With r²SCAN, we obtain for BaPd6Ag6 (Immm) an ε2 at 0.5 eV excluding the intraband (Drude) term of 61, an ε2 at 0.75 eV excluding the intraband (Drude) term of 54, an ε2 at 1 eV excluding the intraband (Drude) term of 33, an ε2 at 1.25 eV excluding the intraband (Drude) term of 21, an ε2 at 1.5 eV excluding the intraband (Drude) term of 17 and an ε2 at 2 eV excluding the intraband (Drude) term of 13.

With r2SCAN shifted to the HSE06 gap, we obtain for Ce(CN2)Br (P21/m) a refractive index at 589 nm nearly normal to the ac plane of 1.89, a RI at 589 nm (20° from the c axis) of 1.91 and a RI at 589 nm (vibration direction 10° from a) of 2.25.

With r2SCAN+rVV10, we obtain for CsRbNiH6 (P3m1) a formation energy of -0.24 eV per atom.

Calculations on Sr(NH2)2 (I41/amd) with r²SCAN yield a slope of Eg versus pressure of 55.9 meV/GPa, a calculated volumetric deformation potential of the energy gap of -1.60 eV, a calculated volume deformation potential of the minimum direct band gap of -2.19 eV and a bulk modulus of elasticity of 28.6 GPa.

With r2SCAN+rVV10, we obtain for C20H30Li2N2O12 (P-1) an energy offset between the first and second valence bands of 0.99 eV.

With r²SCAN, we obtain for AgHf4S8 (F-43m) an average atomic basin volume of silver from Bader analysis of 21.3 Å3, an average atomic basin volume of hafnium from Bader analysis of 12.5 Å3 and an average atomic basin volume of sulfur from Bader analysis of 27.6 Å3.

Calculations on CaAg4In2 (R-3m) with r²SCAN (remark: elastically unstable) yield a density of 7.60 g/cm³.

Calculations on Sc3Np(BO3)4 (R3) with r2SCAN+U yield a Np spin moment magnitude (with SOC) of 3.41 μ_B and a total spin magnetization with SOC of 3.88 μB per formula unit.

With r2SCAN shifted to the HSE06 gap, we obtain for Li3SmY2S6 (C2/m) a RI (long-wavelength limit) of 2.32, an ε_inf of 5.37, a refractive index n (λ = 589 nm) of 2.44, a long-wavelength birefringence of 0.091, a double refraction for 589 nm light of 0.110 and a Vd of 15.

Calculations on PbGe2I6 (R-3m) with r2SCAN+rVV10 yield a calculated bandgap of 2.14 eV.

With r²SCAN, we obtain for FePt2Ag (P4/mmm) a Fe spin moment magnitude (with SOC) of 3.40 μ_B.

With r²SCAN, we obtain for Hf7B6CN2 (Cmmm) a Hf 5d electron count per atom (filled states) of 2.8, a barycentre of the filled part of the Hf 5d band referenced to the Fermi energy of -3.74 eV, a B 2p electron count per atom (filled states) of 2.5, a barycentre of the filled part of the B 2p band referenced to the Fermi energy of -4.57 eV, a C 2p electron count per atom (filled states) of 3.3 and a barycentre of the filled part of the C 2p band referenced to the Fermi energy of -4.00 eV.